{"compound": "NaAcCd2O4", "space_group": "I4/mmm, #139", "method": "DFT (r2SCAN)", "nearest-neighbour Na–O distance [Å]": 2.37, "nearest-neighbour Cd–O distance [Å]": 2.44, "nearest-neighbour Ac–O distance [Å]": 2.45}
{"compound": "Mg5Rh6In", "space_group": "Immm, #71", "method": "DFT (r2SCAN)", "nearest-neighbour Mg–Rh distance [Å]": 2.67, "nearest-neighbour Rh–In distance [Å]": 2.71}